DFT results

crystal & system & theory & result \\
\hline
first transition state in the aqueous cleavage of the Si-N bond of Si(NH2)(OH)2-NH2 (a cluster model of silicon nitride) by two HF & 3 further explicit waters, etchant at 1 mol/L, its parts already together, associative path; at this point: Si-F forms & ωB97M-V/SMD//B3LYP-D4 & Si-N Wiberg bond order (bond to the leaving group) 0.54; intrinsic atomic orbital charge on the central Si 1.86 e; intrinsic atomic orbital charge on the leaving N -0.79 e; Si-F Wiberg bond order (forming bond) 0.13 \\
second transition state in the aqueous cleavage of the Si-N bond of Si(NH$_{2}$)$_{2}$F-N(SiH$_{3}$)$_{2}$ (a silicon nitride cluster model) by OH⁻ with N(CH$_{3}$)$_{4}$⁺ & 3 further explicit waters, etchant at 1 mol/L, its parts already together, associative path; at this point: Si-N breaks and H transfer & ωB97M-V/SMD//B3LYP-D4 & Si-N Wiberg bond order (bond to the leaving group) 0.16; intrinsic atomic orbital charge on the central Si 1.86 e; intrinsic atomic orbital charge on the leaving N -1.37 e \\
first Si-N cleavage intermediate (silicon nitride cluster model SiF$_{3}$-NHSi(NH$_{2}$)$_{3}$, etchant H$_{3}$PO$_{4}$, aqueous) & 3 further explicit waters, etchant at 1 mol/L, associative path; at this point: adduct & ωB97M-V/SMD//B3LYP-D4 & Si-N Wiberg bond order (bond to the leaving group) 0.72; intrinsic atomic orbital charge on the central Si 1.98 e; intrinsic atomic orbital charge on the leaving N -1.18 e; Si-O Wiberg bond order (new bond) 0.52 \\
third intermediate in the aqueous cleavage of the Si-N bond of Si(NH2)2(OH)-NH2 (a cluster model of silicon nitride) by acid hydrolysis with H3O⁺ & 3 further explicit waters, etchant at 1 mol/L, associative path; at this point: adduct & ωB97M-V/SMD//B3LYP-D4 & Si-N Wiberg bond order (bond to the leaving group) 0.46; intrinsic atomic orbital charge on the central Si 1.80 e; intrinsic atomic orbital charge on the leaving N -0.77 e \\
the third intermediate in the aqueous cleavage of the Si-N bond of Si(NH2)2(OH)-NHSiH3 (a cluster model of silicon nitride) by HF & 2 further explicit waters, etchant at 1 mol/L, associative path; at this point: adduct & ωB97M-V/SMD//B3LYP-D4 & Si-N Wiberg bond order (bond to the leaving group) 0.79; intrinsic atomic orbital charge on the central Si 1.80 e; intrinsic atomic orbital charge on the leaving N -1.18 e \\
the first transition state in the aqueous cleavage of the Si-N bond of Si(OH)3-NHSi(NH2)3 (a cluster model of silicon nitride) by water (helped by H3PO4) & 3 further explicit waters, etchant at 1 mol/L, associative path; at this point: Si-O forms & ωB97M-V/SMD//B3LYP-D4 & Si-N Wiberg bond order (bond to the leaving group) 0.72; intrinsic atomic orbital charge on the central Si 1.85 e; intrinsic atomic orbital charge on the leaving N -1.20 e; Si-O Wiberg bond order (forming bond) 0.21 \\
fifth intermediate in the aqueous cleavage of the Si-N bond of SiF3-N(SiH3)2 (a cluster model of silicon nitride) by H2O2 (keeping its O-O bond) & 3 further explicit waters, etchant at 1 mol/L, associative path; at this point: adduct & ωB97M-V/SMD//B3LYP-D4 & Si-N Wiberg bond order (bond to the leaving group) 0.44; intrinsic atomic orbital charge on the central Si 1.92 e; intrinsic atomic orbital charge on the leaving N -1.08 e \\
first intermediate on the H$_{3}$O⁺ acid-hydrolysis route for aqueous cleavage of the Si–N bond of SiF$_{3}$–N(CH$_{3}$)SiH$_{3}$ (cluster model of SiCN) & 3 further explicit waters, etchant at 1 mol/L, associative path; at this point: adduct & ωB97M-V/SMD//B3LYP-D4 & Si-N Wiberg bond order (bond to the leaving group) 0.73; intrinsic atomic orbital charge on the central Si 1.99 e; intrinsic atomic orbital charge on the leaving N -1.02 e; Si-O Wiberg bond order (new bond) 0.35 \\
second intermediate in the aqueous cleavage of the Si-N bond of Si(NH2)2(OH)-N(SiH3)2 (a cluster model of silicon nitride) by F⁻ with NH4⁺ & 3 further explicit waters, etchant at 1 mol/L, its parts already together, associative path; at this point: adduct & ωB97M-V/SMD//B3LYP-D4 & Si-N Wiberg bond order (bond to the leaving group) 0.67; intrinsic atomic orbital charge on the central Si 1.84 e; intrinsic atomic orbital charge on the leaving N -1.35 e; Si-F Wiberg bond order (new bond) 0.57 \\
the first intermediate in the aqueous cleavage of the Si-N bond of SiF3-NHSiH3 (a cluster model of silicon nitride) by HF2⁻ & 2 further explicit waters, etchant at 1 mol/L, associative path; at this point: adduct & ωB97M-V/SMD//B3LYP-D4 & Si-N Wiberg bond order (bond to the leaving group) 0.74; intrinsic atomic orbital charge on the central Si 2.00 e; intrinsic atomic orbital charge on the leaving N -1.19 e \\